formula; case; theory; remark; In 1s binding energy shift in the initial-state approximation, relative to the In mean in the pristine film [eV]; In 1s binding energy shift without final-state effects, relative to the same atom in the absence of the defect [eV]
amorphous InGaZnO4 (cooled at 3 K/ps); "In atom (bonded to 5 O; 3.89 Å from the defect) at an O vacancy holding two H (charge +2; as one H on metal and a hydroxyl; the missing O was bonded to 1 In, 1 Ga and 1 Zn; nearest metals In at 2.0 Å, Ga at 2.0 Å, Zn at 2.5 Å, Zn at 2.9 Å and Ga at 2.9 Å)"; r2SCAN; "not checked against measurements; a learned potential made the glass; without the cell's charged background, about 0.2 eV higher per unit of positive charge; with the core hole its sign may differ"; 0.04; 0.04